First-principles data

With LAK on r2SCAN geometries, we obtain for an O atom (bonded to 2 Ga and 2 Zn; 2.89 Å from the defect) at an O vacancy holding one H (charge -1; as H on metal; the missing O was bonded to 2 Ga and 2 Zn; nearest metals Zn at 1.9 Å, Ga at 2.1 Å, Ga at 2.1 Å, Zn at 2.2 Å and Zn at 3.2 Å) in amorphous oxide of Ga and Zn in the atomic ratio 1:1 (remark: such values missed their lab check; a learned potential made the glass; metals trap two of the electrons, and in HSE06 such forms are almost never as stable as charge +1; the sign means little, as η is near 1) a ¹⁷O quadrupole coupling constant (C_Q) of -3.08 MHz.

Calculations on an O atom (bonded to 1 In, 1 Ga and 2 Zn; 3.72 Å from the defect) at interstitial H (charge -1; as H on metal; nearest metals Ga at 1.6 Å, Ga at 2.6 Å, In at 2.7 Å, Zn at 2.9 Å and Ga at 3.0 Å) in amorphous InGaZnO4 with LAK on r2SCAN geometries (remark: such values missed their lab check; a learned potential made the glass; usually not the lowest form at this charge) yield a ¹⁷O quadrupole coupling constant (C_Q) of 1.20 MHz.

Calculations on an O atom (bonded to 1 In and 3 Zn; 3.65 Å from the defect) at interstitial H (charge -1; as H on metal; nearest metals Zn at 1.7 Å, Zn at 1.7 Å, Zn at 1.8 Å, Zn at 2.8 Å and In at 3.2 Å) in amorphous oxide of In and Zn in the atomic ratio 1:2 with r²SCAN (remark: such values missed their lab check; a learned potential made the glass; it may ionize in a larger cell; usually not the lowest form at this charge) yield a ¹⁷O quadrupole coupling constant (C_Q) of -3.08 MHz and an electric-field-gradient (EFG) asymmetry η of 0.32.

Calculations on an O atom (neighbours Ga at 1.88 Å (which has 4 O), Ga at 1.89 Å (4 O), Ga at 1.95 Å (5 O); 1.97 Å from the defect) at an O vacancy (charge +2; the missing O was bonded to 2 Ga; nearest metals Ga at 2.4 Å, Ga at 2.7 Å, Ga at 3.0 Å, Ga at 3.3 Å and Ga at 3.5 Å) in amorphous Ga2O3 with LAK on r2SCAN geometries (remark: such values missed their lab check; a learned potential made the glass) yield a ¹⁷O quadrupole coupling constant (C_Q) of 5.98 MHz and an electric-field-gradient (EFG) asymmetry η of 0.41.

Calculations on an O atom (neighbours In at 2.13 Å (which has 5 O), In at 2.22 Å (5 O), In at 2.25 Å (5 O), In at 2.31 Å (6 O); 2.76 Å from the defect) at an O vacancy (charge +2; the missing O was bonded to 3 In; nearest metals In at 2.2 Å, In at 2.2 Å, In at 2.8 Å, In at 3.3 Å and In at 3.6 Å) in amorphous In-Zn oxide (In:Zn = 2:1) with LAK on r2SCAN geometries (remark: such values missed their lab check; a learned potential made the glass; includes a lasting rearrangement of the glass) yield a ¹⁷O quadrupole coupling constant (C_Q) of 2.76 MHz and an electric-field-gradient (EFG) asymmetry η of 0.70.

Calculations on an O atom (bonded to 3 In; to 3 In and 1 Zn without the defect; 2.49 Å from the defect) at interstitial H (charge -1; as H on metal; nearest metals Zn at 1.6 Å, Zn at 1.8 Å, In at 2.9 Å, Zn at 3.0 Å and In at 3.3 Å) in amorphous InGaZnO_x (In/Ga/Zn molar ratio 1/1/4) with HSE06 on r2SCAN geometries (remark: such values missed their lab check; a learned potential made the glass; usually not the lowest form at this charge) yield a ¹⁷O quadrupole coupling constant (C_Q) of 4.67 MHz.

Calculations on an O atom (neighbours Ga at 1.95 Å (which has 4 O), Zn at 2.09 Å (4 O), In at 2.13 Å (5 O), In at 2.28 Å (6 O); 2.47 Å from the defect) at an O vacancy (charge +2; the missing O was bonded to 3 In; nearest metals In at 2.2 Å, In at 2.9 Å, In at 3.0 Å, Zn at 3.1 Å and Ga at 3.6 Å) in amorphous In-Ga-Zn oxide (In:Ga:Zn = 2:1:2) with LAK on r2SCAN geometries (remark: such values missed their lab check; a learned potential made the glass) yield a ¹⁷O quadrupole coupling constant (C_Q) of 2.29 MHz and an electric-field-gradient (EFG) asymmetry η of 0.87.

Calculations on an O atom (bonded to 2 In and 2 Zn; 2.79 Å from the defect) at an O vacancy holding two H (charge +2; as one H on metal and a hydroxyl; the missing O was bonded to 2 In and 1 Zn; nearest metals Zn at 1.9 Å, In at 2.0 Å, In at 2.3 Å, In at 3.2 Å and In at 3.4 Å) in amorphous oxide of In and Zn in the atomic ratio 1:1 with LAK on r2SCAN geometries (remark: such values missed their lab check; a learned potential made the glass; the sign means little, as η is near 1) yield a ¹⁷O quadrupole coupling constant (C_Q) of -2.43 MHz.

Calculations on an O atom (bonded to 3 In and 1 Zn; 2.98 Å from the defect) at an O vacancy holding two H (charge 0; as two H on metals; the missing O was bonded to 3 In and 1 Zn; nearest metals In at 2.0 Å, In at 2.5 Å, Zn at 2.5 Å, In at 2.7 Å and In at 2.8 Å) in amorphous In-Ga-Zn oxide (In:Ga:Zn = 5:1:3) with LAK on r2SCAN geometries (remark: such values missed their lab check; a learned potential made the glass; includes a lasting rearrangement of the glass) yield a ¹⁷O quadrupole coupling constant (C_Q) of 1.73 MHz.

With LAK on r2SCAN geometries, we obtain for an O atom (bonded to 1 In and 3 Zn; 3.39 Å from the defect) at an O vacancy holding two H (charge +2; as one H on metal and a hydroxyl; the missing O was bonded to 3 In and 1 Zn; nearest metals Zn at 2.1 Å, In at 2.1 Å, In at 2.2 Å, In at 2.7 Å and Zn at 2.8 Å) in amorphous oxide of In and Zn in the atomic ratio 1:3 (remark: such values missed their lab check; a learned potential made the glass) a ¹⁷O quadrupole coupling constant (C_Q) of 2.05 MHz.

With LAK on r2SCAN geometries, we obtain for an O atom (bonded to 2 In and 1 Ga; 3.56 Å from the defect) at interstitial H (charge +1; as a hydroxyl; nearest metals Ga at 2.6 Å, In at 2.6 Å, Ga at 2.7 Å, In at 2.8 Å and In at 3.0 Å) in amorphous InGaZnO_x (In/Ga/Zn molar ratio 2/3/1) (remark: such values missed their lab check; a learned potential made the glass) a ¹⁷O quadrupole coupling constant (C_Q) of 4.82 MHz.

With r²SCAN, we obtain for an O atom (bonded to 1 Ga and 2 Zn; 2.98 Å from the defect) at interstitial H (charge +1; as a hydroxyl; nearest metals Zn at 2.4 Å, In at 2.4 Å, Zn at 2.6 Å, Ga at 2.7 Å and Zn at 2.9 Å) in amorphous InGaZnO_x (In/Ga/Zn molar ratio 2/2/1) (remark: such values missed their lab check; a learned potential made the glass) a ¹⁷O quadrupole coupling constant (C_Q) of 4.04 MHz and an electric-field-gradient (EFG) asymmetry η of 0.21.

Calculations on an O atom (bonded to 1 Ga and 2 Zn; 3.27 Å from the defect) at interstitial H (charge -1; as H on metal; nearest metals Zn at 1.6 Å, In at 2.1 Å, Ga at 2.4 Å, Ga at 3.1 Å and Ga at 3.2 Å) in amorphous InGaZnO_x (In/Ga/Zn molar ratio 1/3/2) with HSE06 on r2SCAN geometries (remark: such values missed their lab check; a learned potential made the glass; usually not the lowest form at this charge; includes a lasting rearrangement of the glass) yield a ¹⁷O quadrupole coupling constant (C_Q) of 4.56 MHz.

With LAK on r2SCAN geometries, we obtain for an O atom (neighbours Zn at 2.07 Å (which has 5 O), In at 2.10 Å (4 O), In at 2.21 Å (5 O), In at 2.22 Å (5 O); 3.75 Å from the defect) at interstitial H (charge -1; as H on metal; nearest metals In at 1.9 Å, In at 1.9 Å, Zn at 2.8 Å, Zn at 2.9 Å and In at 3.1 Å) in amorphous In-Zn oxide (In:Zn = 5:1) (remark: such values missed their lab check; a learned potential made the glass; usually not the lowest form at this charge; includes a lasting rearrangement of the glass) a ¹⁷O quadrupole coupling constant (C_Q) of 1.89 MHz and an electric-field-gradient (EFG) asymmetry η of 0.20.

Calculations on an O atom (bonded to 3 In at 2.10 to 2.12 Å) in amorphous oxide of In and Ga in the atomic ratio 2:1 (quenched sample no. 1, free of defects) with r2SCAN with semicore states (remark: such values missed their lab check; a learned potential made the glass) yield a ¹⁷O quadrupole coupling constant (C_Q) of 4.33 MHz.

Calculations on an O atom (bonded to 4 In; 3.99 Å from the defect) at interstitial H (charge +1; as a hydroxyl; nearest metals In at 2.5 Å, In at 2.8 Å, In at 2.9 Å, In at 3.1 Å and In at 3.1 Å) in amorphous In-Ga-Zn oxide (In:Ga:Zn = 3:1:1) with r²SCAN (remark: such values missed their lab check; a learned potential made the glass) yield a ¹⁷O quadrupole coupling constant (C_Q) of 2.16 MHz and an electric-field-gradient (EFG) asymmetry η of 0.47.

With LAK on r2SCAN geometries, we obtain for an O atom (bonded to 3 In and 1 Zn at 1.94 to 2.28 Å) in amorphous In-Ga-Zn oxide (In:Ga:Zn = 4:2:3) (defect-free, quenched sample 2) (remark: such values missed their lab check; a learned potential made the glass) a ¹⁷O quadrupole coupling constant (C_Q) of -1.90 MHz.

Calculations on an O atom (bonded to 2 In and 2 Zn; 3.70 Å from the defect) at interstitial H (charge +1; as a hydroxyl; nearest metals Zn at 2.3 Å, Zn at 2.3 Å, Zn at 2.7 Å, Zn at 2.7 Å and Ga at 2.8 Å) in amorphous In-Ga-Zn oxide (In:Ga:Zn = 2:1:3) with HSE06 on r2SCAN geometries (remark: such values missed their lab check; a learned potential made the glass) yield a ¹⁷O quadrupole coupling constant (C_Q) of 1.91 MHz.

With LAK on r2SCAN geometries, we obtain for an O atom (bonded to 4 In at 2.08 to 2.18 Å) in am-In2O3 (quenched sample no. 1, free of defects) (remark: such values missed their lab check; a learned potential made the glass) a ¹⁷O quadrupole coupling constant (C_Q) of -1.97 MHz.

Calculations on an O atom (bonded to 2 Ga and 1 Zn; 2.61 Å from the defect) at interstitial H (charge -1; as a hydroxyl; nearest metals Zn at 2.3 Å, Ga at 2.4 Å, Zn at 2.9 Å, In at 2.9 Å and Ga at 3.0 Å) in amorphous InGaZnO_x (In/Ga/Zn molar ratio 1/2/1) with HSE06 on r2SCAN geometries (remark: such values missed their lab check; a learned potential made the glass; metals trap two of the electrons, and in HSE06 such forms are almost never as stable as charge +1; includes a lasting rearrangement of the glass) yield a ¹⁷O quadrupole coupling constant (C_Q) of 5.35 MHz.

Calculations on an O atom (bonded to 1 In and 2 Ga at 1.81 to 2.14 Å) in amorphous oxide of In and Ga in the atomic ratio 3:1 (quenched sample no. 3, free of defects) with r2SCAN with semicore states (remark: such values missed their lab check; a learned potential made the glass) yield a ¹⁷O quadrupole coupling constant (C_Q) of 4.06 MHz.

With LAK on r2SCAN geometries, we obtain for an O atom (bonded to 3 Ga at 1.82 to 1.95 Å) (the higher in coupling of 2 such) in amorphous oxide of Ga and Zn in the atomic ratio 5:1 (quenched sample no. 1, free of defects) (remark: such values missed their lab check; a learned potential made the glass) a ¹⁷O quadrupole coupling constant (C_Q) of 5.42 MHz.

Calculations on an O atom (neighbours In at 2.10 Å (which has 5 O), Zn at 2.12 Å (4 O), In at 2.15 Å (6 O), In at 2.18 Å (5 O); 2.73 Å from the defect) at interstitial H (charge -1; as H on metal; nearest metals Zn at 1.7 Å, Zn at 1.9 Å, In at 2.5 Å, Zn at 2.6 Å and Zn at 2.7 Å) in amorphous oxide of In and Zn in the atomic ratio 1:5 with LAK on r2SCAN geometries (remark: such values missed their lab check; a learned potential made the glass; usually not the lowest form at this charge) yield a ¹⁷O quadrupole coupling constant (C_Q) of 1.81 MHz and an electric-field-gradient (EFG) asymmetry η of 0.05.

Calculations on an O atom (bonded to 3 In at 2.03 to 2.07 Å) in amorphous oxide of In and Ga in the atomic ratio 1:1 (quenched sample no. 2, free of defects) with r²SCAN (remark: such values missed their lab check; a learned potential made the glass) yield a ¹⁷O quadrupole coupling constant (C_Q) of 5.29 MHz and an electric-field-gradient (EFG) asymmetry η of 0.12.

Calculations on an O atom (bonded to 3 Ga at 1.88 to 1.92 Å) in amorphous oxide of In and Ga in the atomic ratio 1:2 (quenched sample no. 2, free of defects) with LAK on r2SCAN geometries (remark: such values missed their lab check; a learned potential made the glass) yield a ¹⁷O quadrupole coupling constant (C_Q) of 5.81 MHz.

With HSE06 on r2SCAN geometries, we obtain for an O atom (bonded to 3 Ga at 1.85 to 1.91 Å) in amorphous Ga-Zn oxide (Ga:Zn = 2:1) (defect-free, quenched sample 1) (remark: such values missed their lab check; a learned potential made the glass) a ¹⁷O quadrupole coupling constant (C_Q) of 5.38 MHz.